| Formula | Space group | Case | Functional | Remark | Specific surface energy [J m-2] |
|---|---|---|---|---|---|
| YCuSi2 (yttrium copper silicide) | C2/m | (1 1 0) face | DFT (r2SCAN) | - | 1.29 |
| SrPtAs | P63/mmc | (20-23) surface | r²SCAN+rVV10 | - | 1.07 |
| CsCuCdS2 | Cmme | (221) surface | DFT (r2SCAN) | - | 0.35 |
| Sr2InTaO6 | I4/m | (001) surface | DFT (r2SCAN) | - | 1.28 |
| (1 0 -1) MnSn(PO4)2 surface | P2_1/m | - | r²SCAN+U | - | 0.70 |
| SrO3 | Aea2 | (001) surface | DFT (r2SCAN) | may be polar | 0.98 |
| Rb3CuSe2 (rubidium copper selenide) | R-3c | (10-10) face | r²SCAN+rVV10 | - | 0.37 |
| Zr4Ru | I4/m | (310) surface | DFT (r2SCAN) | - | 1.75 |
| La7Pb3O2 (lanthanum lead oxide) | Cmmm | (0 1 0) face | r²SCAN+rVV10 | - | 0.64 |
| (4 1 1) intermetallic Rh8Ir surface | I4/mmm | - | DFT (r2SCAN) | - | 2.56 |
| Li6ZnGe2 (lithium zinc germanide) | P3m1 | (10-10) face | DFT (r2SCAN) | - | 0.54 |
| (0001) intermetallic CaAu6Bi2 surface | P3m1 | - | r²SCAN+rVV10 | - | 0.95 |